First-principles data

DFT-PBEsol gives AgCl6CsFrGa (No. 216) a G_H of 12.48 GPa, a polycrystalline Young's modulus (Hill) of 33.38 GPa, a C11 of 47.20 GPa, a C12 of 27.58 GPa and a C44 of 14.67 GPa.

PET-OMAD-S (machine-learned potential) gives scandium gallium nitride (Sc3GaN) (No. 221) a G_H of 83.58 GPa, a polycrystalline Young's modulus (Hill) of 201.6 GPa, a C11 of 238.6 GPa, a C12 of 52.08 GPa, a C44 of 77.68 GPa and a ν_H of 0.206.

PET-OMAD-S (machine-learned potential) predicts that Nb3Mo2 (I4/mmm) has a G_H of 54.61 GPa, a polycrystalline Young's modulus (Hill) of 149.3 GPa, a C11 of 301.2 GPa, a C12 of 133.7 GPa, a C13 of 129.5 GPa and a C33 of 301.0 GPa.

PET-MAD-S 1.6 (machine-learned potential) predicts that PdInSn intermetallic (No. 131) has a G_H of 27.65 GPa, a polycrystalline Young's modulus (Hill) of 74.33 GPa, a C11 of 116.1 GPa, a C12 of 59.46 GPa, a C13 of 62.55 GPa and a C33 of 114.0 GPa.